Simulation summary

compound  symmetry  case  functional  remark  result
CeScSb2  Fd-3m  -  DFT-r2SCAN  -  volume 30 A^3/atom
AgSr$_4$LiAs$_2$Te$_2$  Pmmn, #59  -  r2SCAN+rVV10  -  D$_{calc}$ 4.99 g cm⁻³; energy above the lowest-energy combination of other phases 13 meV per atom; cohesive energy 3.81 eV/atom
Hf$_2$La$_2$O$_7$  P2$_1$, #4  -  DFT-HSE06  -  net spin moment 0.0 μB/atom
LaRuPtSi2  P4/nmm  -  DFT-r2SCAN  -  D$_{calc}$ 9.11 g cm⁻³; energy above the lowest-energy combination of other phases 8 meV per atom; cohesive energy 6.12 eV/atom; total density of states (TDOS) at E$_F$ 0.43 per eV per atom
Pr2TeSe2  I-42d  -  r2SCAN+rVV10  4f levels left out  theoretical direct gap E$_g$^dir 1.30 eV
AlRuFeNb  F$\bar{4}$3m, #216  -  DFT-r2SCAN  -  modulus of rigidity (G) 135 GPa; modulus of elasticity in tension 341 GPa
Pd$_2$CaO$_5$  P$\bar{1}$, #2  $\mathrm{He_{i}}$ center  DFT-r2SCAN  in a cell of 32 atoms  binding energy for single-He insertion -0.30 eV; partial atomic volume of a single added He atom 3.2 Å^3
Cd$_2$MgBi$_2$Br$_{12}$  P$\bar{3}$1m, #162  -  DFT-r2SCAN  -  volume 33 A^3/atom